| Crystal | Symmetry | Case | Theory | Remark | Result |
|---|---|---|---|---|---|
| trigonal Bi<sub>2</sub>CeLi<sub>3</sub> (10-10) surface | P-3m1 | 12.1 Å film | HSE06 | - | highest spin moment of any atom 0.996 Bohr magnetons |
| monoclinic Y<sub>5</sub>Ge<sub>2</sub>O<sub>12</sub> | C2/m | substitutional fluorine on the oxygen site (FO) (site 3 of 4), 1 in 24 | PBEsol | - | substitution energy E<sub>sub</sub> -3.23 eV |
| ScRbCs<sub>2</sub>F<sub>6</sub> | - | (110)-oriented film, about 13 Å thick (on the ordered crystal's own axes), with Cl for the outermost F | PBEsol | - | electron affinity 2.31 eV |
| trigonal Sr<sub>2</sub>CN<sub>2</sub>F<sub>2</sub> | P-3m1 | substitutional oxygen on the fluorine site (OF), 1 in 8 | HSE06 | doubtful: the run may have ended in a false, metastable or unconverged electronic or spin state | computed max. energy gap near E<sub>F</sub> 4.425 eV; computed HOMO-LUMO gap 0.000 eV; highest spin moment of any atom 0.312 Bohr magnetons |
| Sc4TiN4 | I4/m | (100) surface, 10.4 Å film | WC | - | E<sub>vac</sub> − E<sub>F</sub> 2.16 eV |
| La3Pt2Ge4 | C2/m | - | HSE12s | - | D(E) averaged from about 0.2 eV below to about 0.2 eV above E<sub>F</sub> 0.384 states/eV per atom |
| monoclinic In<sub>4</sub>Ni<sub>3</sub> (001) surface | C2/m | 14.7 Å film | BLYP | - | computed electronic band gap 0.00 eV |
| tetragonal InPt<sub>2</sub>Np<sub>2</sub> (100) surface | P4/mbm | 7.6 Å film | PBEsol | not the ground state | E<sub>vac</sub> − E<sub>F</sub> 3.25 eV |
| tetragonal Y<sub>4</sub>SiAs<sub>2</sub>Se | I-4m2 | - | r²SCAN | - | volume 24.6 Å³/atom |
| LaIrRhAs2 | P4/nmm | - | OFR2 | - | D(E) averaged from about 0.2 eV below to about 0.2 eV above E<sub>F</sub> 0.701 states/eV per atom |
| LaHfRh2 | P4/mmm | neutral Hf vacancy, 32-atom cell | r²SCAN | - | average nearest-neighbor outward relaxation at the defect site 0.123 angstrom; displacement d<sub>max</sub> of the most displaced host atom 0.618 angstrom |
| orthorhombic NiPt<sub>6</sub>FeMn | Fmm2 | - | HSE06 | - | computed electronic band gap 0.00 eV |
| tetragonal Al<sub>2</sub>Ag<sub>2</sub>Ba | P4/nmm | neutral aluminum on the silver site (AlAg) (5-fold site), 30-atom cell, from the pure elements | HSE06 | doubtful: it includes the strain energy of another functional's geometry | formation energy E<sub>f</sub> -0.50 eV |
| Tl2O2ClBr | Pmm2 | Te substituting for Br, 1 in 4 | r2SCAN+D4 | - | computed max. energy gap near E<sub>F</sub> 0.555 eV; computed HOMO-LUMO gap 0.555 eV |
| monoclinic SnZnAsSb | Cc | substitutional lead on the tin site (PbSn), 1 in 8 | r2SCAN+rVV10 | - | substitution energy E<sub>sub</sub> 0.50 eV |
| orthorhombic GaSr<sub>4</sub>Si<sub>3</sub> | Pmm2 | substitutional germanium on the silicon site (GeSi) (site 1 of 3), 1 in 12 | r²SCAN | - | lattice parameter a 4.159 angstrom; cell parameter along the b axis 4.787 angstrom; unit-cell edge length c 11.51 angstrom; average distance from the dopant site to its 2 nearest neighbors 2.587 angstrom; lattice volume change on a per-atom basis 0.238 % |
| hexagonal Au<sub>15</sub>Pt | P-6m2 | - | SevenNet-0 (machine-learned potential) | - | bulk elastic modulus 141 GPa |
| BeRb<sub>4</sub>P<sub>2</sub> | - | (11-20)-oriented film, about 9 Å thick (on the ordered crystal's own axes) | HSE06 | - | electron affinity 1.95 eV |
| tetragonal NiRh<sub>4</sub> (101) surface | I4/m | 9.4 Å film | r2SCAN+rVV10 | - | computed electronic band gap 0.00 eV |
| cubic IrSc<sub>2</sub>Mg (110) surface | Fm-3m | 9.4 Å film | v2-sregTM | - | E<sub>vac</sub> − E<sub>F</sub> 4.04 eV |
| orthorhombic NiPdCo<sub>4</sub> (110) surface | Amm2 | 5.4 Å film | AM05 | - | computed electronic band gap 0.00 eV |
| InGa4P2As3 | I-4m2 | - | PBEsol | - | volume 22.6 Å³/atom |
| orthorhombic Ba<sub>3</sub>SiO | Imma | neutral barium-site vacancy (VBa) (site 1 of 2), 30-atom cell | HSE06 | doubtful: the moment doesn't fit the electron count, so bands are partly filled on this k-mesh | computed HOMO-LUMO gap 0.000 eV; cell spin magnetic moment 1.25 Bohr magnetons; highest spin moment of any atom 0.456 Bohr magnetons |
| triclinic Rh<sub>2</sub>BaF<sub>12</sub> | P-1 | two-dimensional crystal, 2 layers | HSE06+D3(BJ) | - | electron affinity 8.36 eV |